compound; symmetry; system; method; remark; result
MgSc4Cu5; P4/mmm, tetragonal; -; LDA; -; electronic DOS in a window of about ±0.4 eV centered on the Fermi energy 0.770 states/eV per atom
Sr2Au4ZnSi3; P-4m2, tetragonal; -; PBEsol; -; electronic DOS in a window of about ±0.4 eV centered on the Fermi energy 0.390 states/eV per atom
hexagonal Mn3Ge; -; copper substituting for germanium (CuGe), 1/6 substitution; HSE06; -; "electronic DOS in a window of about ±0.4 eV centered on the Fermi energy 0.433 states/eV per atom; spin polarisation of the electronic states near the Fermi level -47.19 %; total spin magnetic moment of the cell 76.51 μ_B; maximum local spin moment 4.340 μ_B"
MoCo2Al; Fm-3m, cubic; neutral cobalt antisite on the molybdenum site (CoMo), 32-atom host supercell; LDA (VWN); -; "electronic DOS in a window of about ±0.4 eV centered on the Fermi energy 1.143 states/eV per atom; spin polarisation of the electronic states near the Fermi level -16.45 %; total spin magnetic moment of the cell 18.77 μ_B; maximum local spin moment 1.522 μ_B"
Co2AgCu2Al5; Cm; -; r2SCAN+SOC; doubtful: the average over energy may be far from the value at the Fermi level itself, and can even change the other way; electronic DOS in a window of about ±0.4 eV centered on the Fermi energy 0.366 states/eV per atom
Ti6MoFe; I4/mmm, tetragonal; tantalum substituting for molybdenum (TaMo), 1/4 substitution; PBEsol; -; electronic DOS in a window of about ±0.4 eV centered on the Fermi energy 1.464 states/eV per atom
LaAg3Al2; P6/mmm, hexagonal; silicon substituting for aluminum (SiAl), 1/12 substitution; PBEsol; -; electronic DOS in a window of about ±0.4 eV centered on the Fermi energy 0.574 states/eV per atom
Nb2VMo; F-43m, cubic; -; PBEsol; -; electronic DOS in a window of about ±0.4 eV centered on the Fermi energy 1.188 states/eV per atom